Calculated properties

formula; symmetry; case; theory; remark; maximum zone-center phonon frequency (no LO-TO splitting) [cm^-1]
Si4GeSn3; Cmm2, No. 35; +3% biaxial strain in the (001) plane; DFT-r2SCAN; without LO-TO splitting; 395